First-principles data

amorphous mixed oxide of indium, gallium and zinc in the atomic proportions 1:2:1, O atom (bonded to 2 Ga and 1 Zn at 1.87 to 1.91 Å), defect-free, quenched sample 2 by LAK on r2SCAN geometries (remark: such values missed their lab check; a learned potential made the glass) => C_Q (e²qQ/h) of ¹⁷O 4.90 MHz